First-principles data

compound; system; method; remark; oxygen-17 quadrupolar coupling C_Q [MHz]
amorphous InGaZnO4 of low density (5.24 g/cm³); "O atom (bonded to 2 In and 1 Ga; to 3 In and 1 Ga without the defect; 3.05 Å from the defect) at an O vacancy (charge 0; the missing O was bonded to 1 In, 2 Ga and 1 Zn; nearest metals Zn at 1.7 Å, Ga at 1.8 Å, Ga at 1.9 Å, In at 2.5 Å and Zn at 3.7 Å)"; LAK on r²SCAN geometries; "such values missed their lab check; a learned potential made the glass; the sign means little, as η is near 1"; 4.07
amorphous Ga2O3; "O atom (bonded to 3 Ga; 2.67 Å from the defect) at an O vacancy holding one H (charge +1; as H on metal; the missing O was bonded to 3 Ga; nearest metals Ga at 1.8 Å, Ga at 1.8 Å, Ga at 2.6 Å, Ga at 3.1 Å and Ga at 3.4 Å)"; LAK on r²SCAN geometries; "such values missed their lab check; a learned potential made the glass"; 5.29